H8N2ClF [F-43m, No. 216], at 7.5 gigapascals / DFT (PBEsol) / average volume per atom 6.5 Å^3/atom